Compound & Space group & Functional & Remark & E$_{form}$ [eV atom⁻¹] & lab value \\
\hline
Al$_{2}$Ga$_{2}$Sr$_{2}$TeS$_{7}$ & Cm, #8 & DFT (PBEsol) & - & -1.25 & - \\
InGaAlN$_{3}$ (indium gallium aluminum nitride) & P6$_{3}$mc, #186 & PET-OMat-S (machine-learned potential) & - & -0.56 & - \\
MgGeP$_{2}$O$_{8}$ & C2/m, #12 & MACE-MPA-0+D3(BJ) (machine-learned potential) & - & -2.41 & - \\
AuAs (gold arsenide) & P-3m1, #164 & SCAN & doubtful: it includes the strain energy of another functional's geometry & -0.05 & - \\
Ba$_{3}$PdO$_{4}$ (barium palladium oxide) & I4/mmm, #139 & DFT (PBEsol) & - & -2.13 & - \\
GaY$_{4}$PS$_{2}$ & P2/m, #10 & DFT-LDA & - & -1.76 & - \\
calcium chromate & I4$_{1}$/amd, #141 & HSE06 hybrid DFT & doubtful: it includes the strain energy of another functional's geometry & -2.19 & formation enthalpy -1379 kJ/mol (tetragonal) \\
Ti$_{3}$ZnN$_{2}$ (titanium zinc nitride) & P6$_{3}$/mmc, #194 & SG4 & - & -1.36 & - \\
Pb$_{4}$Se$_{2}$STe & Cmmm, #65 & DFT (PBEsol) & - & -0.49 & - \\
CsBaAs (cesium barium arsenide) & P4/nmm, #129 & r2SCAN meta-GGA & - & -0.96 & - \\
Sb$_{2}$Se$_{2}$BrCl & Cm, #8 & r2SCAN+D3(BJ)-ATM & - & -0.57 & - \\
GaSiCN & P3m1, #156 & PBEsol+D3(BJ) & doubtful: it includes the strain energy of another functional's geometry & -0.55 & - \\
Cd2Si2As3N & C2 & PET-OMat-S (machine-learned potential) & - & -0.14 & - \\
intermetallic Ca$_{2}$CuZn$_{6}$ & P-3m1, #164 & optB88-vdW & - & -0.24 & - \\
intermetallic La$_{2}$Ni$_{2}$Zn & Immm, #71 & r2SCAN+rVV10 & - & -0.32 & - \\
Pb5STe4 & R3m & r2SCAN meta-GGA & - & -0.35 & - \\